{"formula": "bare W(110)", "case": "ordered monolayer of the phosphonic acid C10H6F17O3P (R-PO(OH)2 → RPO3H* + ½ H2, R = 1H,1H,2H,2H-perfluorodecyl), 2.83 molecules per nm², 1 per cell", "xc": "rev-vdW-DF2", "remark": "this kind of calculation missed its lab check; such changes were mostly too negative", "ΔΦ [eV]": -1.79}
{"formula": "w-AlN:Y with Y at 16.7% of cation sites, located in every other (0001) cation plane", "case": "supercell of Al₄₀Y₈N₄₈, σij = 0 for all components", "xc": "PBEsol", "basal-plane static dielectric constant at fixed strain": 9.87, "κ33 (static, fixed strain)": 11.06}
{"formula": "Al₀.₆₇Sc₀.₃₃N with 8.33% cation-site La doping in the layered-hexagonal (h-BN-type) phase, layers held planar", "case": "in-plane lattice fixed to that of wurtzite (0001) at +3% biaxial strain, one Al₂₈Sc₁₆La₄N₄₈ special quasirandom structure", "xc": "LDA", "remark": "not checked against measurements", "lattice parameter a [angstrom]": 3.407, "c [angstrom]": 4.460}
{"formula": "amorphous In-Ga-Zn oxide (In:Ga:Zn = 1:1:2)", "case": "H atom (neighbours Zn at 1.70 Å (which has 4 O), Ga at 1.96 Å (4 O); nearest O at 2.15 and 2.32 Å) at interstitial H (charge 0; as H on metal; nearest metals Zn at 1.7 Å, Ga at 2.0 Å, Zn at 2.3 Å, Ga at 2.5 Å and Ga at 3.4 Å)", "xc": "r2SCAN", "remark": "a learned potential made the glass; the structure isn't a minimum in HSE06; this form is never the stable one in HSE06", "¹H isotropic hyperfine coupling constant [MHz]": 767, "¹H A-tensor principal value (smallest by absolute value) [MHz]": 764, "second-strongest principal hyperfine coupling to the hydrogen-1 nucleus [MHz]": 766, "¹H HFCC (largest-magnitude principal component) [MHz]": 770}
{"formula": "SiMe3Cl adsorbed on α-quartz SiO2(0001) with 9.7 geminal silanols per nm²", "case": "molecularly adsorbed at 0.70 per nm²", "xc": "r2SCAN+rVV10", "min. nonbonded d(Cl···Si), Cl in adsorbate, Si in surface [angstrom]": 3.69, "largest Si-Cl bond length change, adsorbed minus free molecule [angstrom]": 0.014}
{"formula": "bilayer H-MoTe₂ at 0° twist with the stacking sequence AbA BcB", "case": "under 8 GPa of vertical compressive stress, atomic planes lettered upward, capitals mark anions", "xc": "rev-vdW-DF2 with spin-orbit coupling", "remark": "not checked against measurements", "calculated energy band gap [eV]": 0.2}
{"formula": "Ge-doped wurtzite GaN with Ge on 6.25% of cation sites and charge-compensating vacancies on 2.08% of cation sites", "case": "cell and ions relaxed to zero stress, one Ga₄₄Ge₃N₄₈ SQS cell, single ferroelectric domain", "xc": "r2SCAN+rVV10", "remark": "not checked against measurements", "piezoelectric modulus e33 [C/m2]": 0.81, "piezoelectric modulus e31 [C/m2]": -0.42, "piezoelectric modulus e15 [C/m2]": -0.31, "piezoelectric modulus e31,f of a laterally clamped film [C/m2]": -0.62}
{"formula": "RhF₃/RhSi(011) (MnP-type, Si-terminated, axes b < a < c)", "xc": "rev-vdW-DF2", "remark": "this method missed its lab check on binding energies", "adsorption Gibbs free energy ΔG_ads(T, p) at T = 200 °C and p = 10 Pa, harmonic approximation [eV]": -3.78, "adsorption Gibbs free energy ΔG_ads(T, p) at T = 300 °C and p = 10 Pa, harmonic approximation [eV]": -3.50, "adsorption Gibbs free energy ΔG_ads(T, p) at T = 400 °C and p = 10 Pa, harmonic approximation [eV]": -3.22}
{"formula": "D019 Mg₀.₇₅Cd₀.₂₅", "case": "crystal structure from r2SCAN", "xc": "LAK + Boltzmann transport with a constant mean free path", "remark": "the same calculation in r2SCAN missed its lab check", "ordinary low-field Hall coefficient RH for B ∥ a at 295 K (negative for electrons) [×10⁻¹⁰ m³/C]": 1.38, "low-field ordinary Hall coefficient RH at 295 K for B ∥ c [×10⁻¹⁰ m³/C]": 2.12, "ordinary RH at 295 K (low-field limit, directional average, negative if electron-like) [×10⁻¹⁰ m³/C]": 1.63}
{"formula": "alpha-Al₂O₃", "sg": "R3̄c, rhombohedral", "case": "Br(O) center, total spin moment of 1 μB in the 0 charge state and 0 μB in the -1 charge state", "xc": "HSE06", "remark": "one charge is never the lowest (negative U); such values missed their lab check", "Franck–Condon shift dFC in charge state 0, from the geometry of charge state -1 [eV]": 1.86, "Huang–Rhys factor in charge state 0, starting from the geometry of charge state -1": 30, "effective phonon energy ħΩ in charge state 0, along the 0/-1 configuration coordinate [meV]": 55, "effective phonon energy ħΩ in charge state -1, along the 0/-1 configuration coordinate [meV]": 61, "PL band width W(0 K) for hole capture by the -1 state [eV]": 0.85}
{"formula": "single H adatom on a freestanding 1T-HfSe₂ monolayer", "xc": "r2SCAN+rVV10", "ground-state charge for electron chemical potential at midgap [e]": 1}
{"formula": "m-HfO₂", "case": "Mg(Hf) center, charge 0, C1 symmetry, local vibrational mode: the only one, mainly a stretch of O-O", "xc": "PBEsol at r2SCAN's lattice", "remark": "its lab check passed, but had no case like this; may lie within the host's longitudinal optical band", "harmonic wavenumber ν̃ [cm^-1]": 854}
{"formula": "reaction Ta((CH3)3CNH)(NH)* → Ta((CH3)3CNH)N* + H* on N-terminated ε-TaN(10-11)", "xc": "r2SCAN+rVV10//rev-vdW-DF2", "remark": "this method puts whole depositions too far uphill", "reaction energy with each species adsorbed separately [eV]": -0.82}
{"formula": "the Σ37 (610)[001] symmetric tilt grain boundary in fcc Ag", "xc": "r2SCAN", "site-to-nucleus distance of the largest interstitial site [angstrom]": 2.34}
{"formula": "H-elimination step cyclo[CCHCHCHCH]* → cyclo[CCCHCHCH]* + H* on an Al₃Sc(111) slab with Al/Sc termination", "xc": "rev-vdW-DF2", "remark": "this method missed its lab check", "Ea from the adsorbed reactant [eV]": 1.28}
{"formula": "adlayer of MoCp on Mo/Si-terminated tetragonal MoSi2(110)", "case": "cell cross-section 1.61 nm^2", "xc": "r2SCAN+rVV10//rev-vdW-DF2", "remark": "not checked against measurements", "ΔEf per adsorbate at 0.6 nm^-2 vs. Mo(s), CH₄(g), H₂(g), mean [eV]": 5.67, "ΔEf per adsorbate at 1.9 nm^-2 vs. Mo(s), CH₄(g), H₂(g), mean [eV]": 5.30, "ΔEf per adsorbate at 2.5 nm^-2 vs. Mo(s), CH₄(g), H₂(g), mean [eV]": 5.46, "ΔEf per adsorbate at 3.7 nm^-2 vs. Mo(s), CH₄(g), H₂(g), mean [eV]": 5.61, "ΔEf per adsorbate at 4.3 nm^-2 vs. Mo(s), CH₄(g), H₂(g), mean [eV]": 5.72}